Calculated properties

We ran RPBE//r2SCAN+rVV10 on the reaction Ru(tmm)(CO)3 → Ru(CO)3* + tmm* (Ru(tmm)(CO)3 = tricarbonyl(trimethylenemethane)ruthenium) on bare C54-TiSi2(001) slab (1.57 nm² cell) (remark: not checked against measurements; the slab has a lower form) and found that its reaction energy to the adsorbed products, relative to the separated reactants is -1.90 eV. When the point defect Sc(Sn) in romarchite (SnO) is calculated with DD-RSH-CAM (remark: a further charge may be stable; this method missed its lab check), the most positive stable charge state is 1 e and the lower end of the stable charge-state range is 0.00 e. When CHOH* → COH* + H* on the Si-terminated TaSi2(10-12) surface is calculated with rev-vdW-DF2 (remark: not checked against measurements; the surface itself rearranges), the reaction energy at infinite separation of the adsorbed species is -0.02 eV. When (Gd,Ta)-codoped HfO2 in the non-polar Pbcn phase, with Gd on 3.12% and Ta on 3.12% of cation sites (stress-free, one quasi-random Hf30GdTaO64 cell) is calculated with r2SCAN+rVV10 (remark: not checked against measurements), the energy relative to the polar orthorhombic Pca2_1 phase is 62.0 meV per formula unit. We ran RPBE on interstitial N at the Σ3 (112)[1-10] symmetric tilt grain boundary in L12 Al3Sc (0.61 solute atoms per nm²) (remark: not checked against measurements) and found that its energy of segregation from the same kind of site in bulk Al3Sc to the most stable site (negative if bound) is -0.84 eV. When 1,3-dimethylimidazol-2-ylidene adsorbed on Co(0001), with a full layer of H in fcc hollows (coverage 1.19 per nm², intact) is calculated with rev-vdW-DF2 (remark: at best metastable, as a reacted form is lower in r2SCAN+rVV10; a bond of the surface opens), the shortest C_ads–Co_surf bond distance is 1.97 angstrom. When the reaction Ru(CH2CHCH2)2(cod)* + O* → Ru(CH2CHCH2)(CH2CCH2)(cod)* + OH* on Ru(0001) (cod: 1,5-cyclooctadiene) is calculated with harmonic transition-state theory on r2SCAN+rVV10//rev-vdW-DF2 (remark: the same calculation in rev-vdW-DF2 missed its lab check on barriers), the log10 of the forward rate constant in s⁻¹ at 200 °C, per site at unit coverages is -0.7, the log10 of the forward rate constant in s⁻¹ at 300 °C, per site at unit coverages is 1.7 and the log10 of the forward rate constant in s⁻¹ at 400 °C, per site at unit coverages is 3.5. We ran B2GP-PLYP-D3(BJ)//ωB97X-D3(BJ) on the gas-phase dissociative electron attachment e⁻ + SiF2(NH3) → SiF(NH3) + F⁻ (remark: not checked against measurements) and found that its thermochemical threshold at 0 K is 3.08 eV. We ran HSE06 on r2SCAN geometries on an H atom (neighbours Ga at 1.66 Å (which has 2 O), Ga at 1.86 Å (4 O); nearest O at 2.31 and 2.52 Å) at an O vacancy holding one H (charge -1; as H on metal; the missing O was bonded to 4 Ga; nearest metals Ga at 1.9 Å, Ga at 2.1 Å, Ga at 2.2 Å, Ga at 2.3 Å and Ga at 3.2 Å) in Ga2O3 in the amorphous state (remark: such values missed their lab check, which had only other elements; a learned potential made the glass; metals trap two of the electrons, and in HSE06 such forms are almost never as stable as charge +1) and found that its nuclear quadrupole coupling constant C_Q of ²H is 0.060 MHz and its asymmetry ηQ of the quadrupole coupling tensor is 0.58. We ran r2SCAN+rVV10 on the reaction Mo(CO)6 → MoC6O6(NH2)* (in which the surface's Si-N bond parts, with what it took from the surface in brackets) at a full inhibitor layer of HCOOH (bound by HCOOH + NH2* → CHO2* + NH3; 4.3 per nm²), less one molecule per cell, on amorphous Si3N4 surface with 4.3 NH2 nm⁻² and 4.3 NH nm⁻² (1.16 nm² cell) (remark: an unconfirmed saddle; one patch of a glass that a learned potential made; the slab has a lower form) and found that its reacting O-Si distance at the transition state is 2.18 angstrom, its reacting C-N distance at the transition state is 1.47 angstrom and its reacting Si-N distance at the transition state is 1.93 angstrom. When the etch step (*Si)2(*SiH)SiF + HF(g) → (*Si)(*SiH)SiF2 + *SiH (HF breaking the Si-Si back bond) on Si(100)-(2×1), with one H on each dimer atom (1.18 nm² cell) is calculated with rev-vdW-DF2//r2SCAN+rVV10 (remark: not checked against measurements), the binding energy of the reactant on the surface before reaction (negative if bound) is -0.34 eV and the energy of the product relative to the separated reactants is -0.74 eV. When ScPdGe [P-62m] (r2SCAN structure) is calculated with r2SCAN + SOC + Boltzmann transport with a constant mean free path (remark: not checked against measurements), the three-axis average of the transverse orbital MR at a field-mean free path product of 100 T nm is 1.8 %, the three-axis average of the transverse orbital MR at a field-mean free path product of 1000 T nm is 45 %, the longitudinal orbital magnetoresistance Δρ/ρ at Bℓ = 100 T nm, averaged over three axes is 0.94 % and the longitudinal orbital magnetoresistance Δρ/ρ at Bℓ = 1000 T nm, averaged over three axes is 19 %. When an O atom (bonded to 3 In and 1 Zn at 2.05 to 2.61 Å) in underdense amorphous InGaZnO4 of density 4.75 g/cm³ (defect-free, quenched sample 8) is calculated with HSE06 on r2SCAN geometries (remark: such values missed their lab check; a learned potential made the glass), the ¹⁷O quadrupole coupling constant (C_Q) is -3.02 MHz. When the gas-phase ion-pair formation e⁻ + GaMeBr2 → GaMeBr⁺ + Br⁻ + e⁻ is calculated with CCSD(T)//ωB97X-D3(BJ) (remark: not checked against measurements), the thermochemical threshold at 0 K is 7.41 eV. We ran PBEsol ΔSCF on r2SCAN+rVV10 geometries on an F atom (bonded to Al; accepting 2 H bonds from O) of intact adsorbed AlMe2F on α-cristobalite SiO2(101) with 4.9 single silanols per nm² (coverage 0.61 per nm²) (remark: not checked against measurements) and found that its core-level F 1s binding-energy shift (relative to F bonded to Al in gaseous AlMe2F) is -0.21 eV. When gaseous AlCl(NEt2) (name: chloro(diethylamido)aluminium) is calculated with binary-encounter-Bethe (BEB) theory on Hartree-Fock orbitals with an ωB97M-V threshold (remark: not checked against measurements), the electron-impact total ionization cross section (TICS) at 8 eV is 0.0616 Å², the electron-impact total ionization cross section (TICS) at 10 eV is 0.489 Å², the electron-impact total ionization cross section (TICS) at 12 eV is 1.08 Å², the electron-impact total ionization cross section (TICS) at 15 eV is 2.83 Å², the electron-impact total ionization cross section (TICS) at 20 eV is 7.05 Å² and the electron-impact total ionization cross section (TICS) at 30 eV is 13.0 Å². We ran PBEsol on r2SCAN+rVV10 geometries on wurtzite ZnO with Ti replacing Zn at the 180° domain wall on (21-30) (an IDB* with a kink every 2½ cells, whose step moves those kinks, charge +2, one defect per 89 Å² of wall) (remark: not checked against measurements; uncorrected for its images' field, which can attract the wall) and found that its defect-to-DW binding energy (positive means attraction) is 0.148 eV and its magnitude of the energy change of the defect from one domain to the other is 0.001 eV. When the point defect Si(Hf) in ordered Hf0.5Zr0.5O2 [Pc] (polar orthorhombic phase, Hf and Zr in alternate (001) planes, charge -1, spin 1/2, about C1 symmetry, nucleus: O with 1 Si at 1.70 Å, 1 Hf at 2.11 Å and 1 Zr at 2.26 Å, 1.7 Å from the atom with the most spin) is calculated with HSE06, the smallest-magnitude principal value of the ¹⁷O hyperfine tensor is -44.1 MHz, the ¹⁷O principal hyperfine coupling constant (middle by magnitude) is -45.1 MHz, the ¹⁷O principal hyperfine coupling constant (largest in magnitude) is -67.7 MHz and the core-polarization contribution to the ¹⁷O isotropic hyperfine coupling constant is 5.10 MHz. We ran r2SCAN on an O atom (bonded to 4 In; 3.66 Å from the defect) at an O vacancy holding one H (charge +1; as H on metal; the missing O was bonded to 3 In; nearest metals In at 1.6 Å, In at 2.2 Å, In at 2.4 Å, In at 3.1 Å and In at 3.8 Å) in In2O3 in the amorphous state (remark: such values missed their lab check; a learned potential made the glass; includes a lasting rearrangement of the glass) and found that its ¹⁷O quadrupole coupling constant (C_Q) is 3.14 MHz and its asymmetry ηQ of the quadrupole coupling tensor is 0.81. We ran ωB97M-V//ωB97X-D3(BJ) on the gas-phase dissociation NHiPr⁺ (rearranged) → iPr⁺ + NH (parent molecule: isopropylaminyl radical) (remark: not checked against measurements) and found that its reaction energy for dissociation at 0 K is 5.79 eV. We ran PBEsol on polar orthorhombic (Pca21) Hf0.5Zr0.5O2 with Lu on 18.8% of the cation sites and compensating vacancies on 4.69% of the O sites (stress-free, one quasi-random Hf13Zr13Lu6O61 cell) (remark: not checked against measurements; the polar phase is strongly distorted) and found that its orientationally averaged ε∞ is 5.08. When a surface Hf atom (bonded to 6 O, and to N of the adsorbate; 1.4 Å below the adsorbate-free surface's top heavy atom) beside intact adsorbed Sn(NMe2)4 on a-HfO2 functionalized with OH at 6.7 groups/nm² (coverage 0.84 per nm²) is calculated with PBEsol ΔSCF on r2SCAN+rVV10 geometries (remark: its lab check passed, but had no case like this; one small patch, and a learned potential made the glass; at best metastable, as a reacted form is lower; a bond of the surface opens; less sure for a transition metal in a compound), the Hf 4f7/2 binding energy shift relative to the substrate peak is 0.48 eV. When S substituting for Ir at the Σ3 (112)[1-10] symmetric tilt grain boundary in IrAl with the CsCl structure (substituting on the most compressed Ir site, one solute atom per 0.88 nm²) is calculated with r2SCAN (remark: not checked against measurements), the solute segregation energy, referenced to a substitutional site in bulk IrAl (negative values favour segregation) is -0.77 eV. When the point defect Sn(P) in zincblende AlP is calculated with r2SCAN with HSE06 band edges (remark: a charge may not be stable; this method missed its lab check), the (+2/+1) thermodynamic transition level above the valence band edge is 0.13 eV and the (+2/+1) thermodynamic transition level below the conduction band edge is 2.15 eV.